Simulation summary

When trigonal VTi2Se3Te3 [P3m1] is calculated with PBE+D3(BJ), the total magnetic moment per atom is 0.1 Bohr magnetons per atom. We ran r2SCAN meta-GGA on Ga3AlAs4 [P3m1] and found that its average volume per atom is 23 Å^3/atom. We ran DFT (PBEsol) on monoclinic CoCuOS [Cm] and found that its E_f is -0.4 eV per atom. When TaVO5 [P2/m] (+1% biaxial strain in the (001) plane) is calculated with PET-MAD-S 1.6 (machine-learned potential) (remark: doubtful: it relaxed to a cell whose proportions differ from the given one's by over 8%), the E_strain is 0.589 meV/atom and the direction-averaged in-plane stress σ_ip (positive for tension) is 0.599 GPa. When tetragonal Mn2CuAgAs2 [P-4m2] is calculated with DFT (PBEsol), the density of electronic states g(E) within roughly 0.2 eV on either side of the Fermi level is 0.573 states/eV per atom, the spin polarization ratio near the Fermi energy is -23.14 % and the highest spin magnetic moment among all atomic sites is 3.211 Bohr magnetons. When an ultrathin sheet of Bi2PbSe4 (uniaxial strain of +3% in the sheet plane, transverse to the shortest primitive vector, no Poisson relaxation) is calculated with SCAN, the ionisation energy is 6.1 eV. We ran DFT (PBEsol) on tetragonal Cu2LiNaSe2 [P4mm] (-3% uniaxial deformation along [001]) and found that its E_strain is 1.258 meV/atom and its applied uniaxial stress (σ > 0 for tension) is -0.766 GPa. When trigonal NiCoSi [P3m1] is calculated with vdW-DF, the theoretical VBM–CBM gap is 0.0 eV.